DFT results

PBEsol, for the best-conducting or the mean polarisation predicts that Heusler LuPd2In [No. 225] (wavelength: 633, thickness: 10) has a lowest plasmon energy ħω_p (highest-conductivity or averaged polarization) of 12.55 eV.
r²SCAN, for the best-conducting or the mean polarisation predicts that PdInSn [No. 62] has a lowest plasmon energy ħω_p (highest-conductivity or averaged polarization) of 13.10 eV.